{"compound": "ReGa3", "space_group": "P42/mnm", "system": "(100) slab, t_film = 12.9 Å", "method": "PBEsol", "average nearest-neighbor distance [angstrom]": 2.491, "film thickness measured between the outermost atomic centers [angstrom]": 11.81, "shortest interatomic distance [angstrom]": 2.333}
{"compound": "Co3CdN", "space_group": "Pm-3m", "system": "O_N center, O doping level: 25%", "method": "TASK", "DOS within ~0.4 eV of EF [states/eV per atom]": 0.727, "spin polarisation near the Fermi level [%]": -78.70, "total spin moment ms of the cell [μB]": 15.47, "maximum local spin moment [μB]": 1.437}
{"compound": "Ta2Nb2MoP5", "space_group": "P-6m2", "system": "Hf_Ta center, 1-in-6 replacement", "method": "HSE06", "DOS within ~0.4 eV of EF [states/eV per atom]": 0.204}
{"compound": "Y2RuCo", "system": "(110)-oriented film, ca. 7 Å thick", "method": "r2SCAN", "DOS within ~0.2 eV of EF [states/eV per atom]": 0.735, "spin polarisation near the Fermi level [%]": -34.02, "maximum local spin moment [μB]": 1.587}